compound  symmetry  case  method  volume per atom [A^3/atom]
Na4Be4AsP3  I4mm  at 9 GPa  GGA-PBEsol  14.0